DFT results

Task: estimate the DFT (r2SCAN) result for CoNi₂Cu₃Zn₃Al₃ in No. 35.
Answer: E_f -0.3 eV/atom

Task: estimate the PET-MAD-S 1.6 (machine-learned potential) result for BeZnS₂ in No. 26.
Answer: average volume per atom 17 Å³ per atom

Q: What does rVV10 give for ZrTiSe4Br4 in C2 (on the lattice of ZrTiS4Br4) (remark: without LO-TO splitting)?
A: The highest optical phonon frequency at Γ is 313 cm⁻¹.

Q: What does HISS give for lutetium monosilicide in No. 63 (remark: without LO-TO splitting)?
A: The highest optical phonon frequency at Γ is 378 cm⁻¹.

Q: What does WC give for ordered Mg₀.₂₅Cd₀.₇₅Te in No. 25 (applied [001]–[010] shear of +1.2%)?
A: The energy relative to the unstrained structure is 0.267 meV atom⁻¹ and the σ_shear is 0.208 GPa.

Q: What does DFT-PBEsol give for La₂Al₂O₂Se₃S in No. 26 (with the lattice vectors of La₂Ga₂O₂Se₃S)?
A: The lowest optical phonon frequency at Γ (imaginary shown as negative) is 62.43 cm⁻¹.

Q: What does r2SCAN+SOC give for MgMnCo₂ in No. 123?
A: The magnetization M is 1.0 μ_B/atom.

Q: What does HSEsol give for LaPdZn₂Al in No. 44?
A: The average volume per atom is 19 Å³ per atom.

Task: estimate the TASK result for Sn₆SiO₈ in No. 216.
Answer: CBM effective mass 0.49 m_e

Task: estimate the PBEsol+SOC result for RbIn₂TlSe₄ in No. 187 (remark: doubtful: it includes the strain energy of another functional's geometry).
Answer: E_f -0.6 eV/atom

Task: estimate the hybrid DFT (HSE06) result for La2PtPdP2 in P-6m2 (-1% biaxial strain in the (0001) plane).
Answer: calculated energy gap 0.0 eV

Task: estimate the rev-vdW-DF2 result for NiAs-type magnesium telluride in No. 194 (applied [11̄00]–[112̄0] shear of +4.5%).
Answer: energy relative to the unstrained structure 3.302 meV atom⁻¹ and σ_shear 0.938 GPa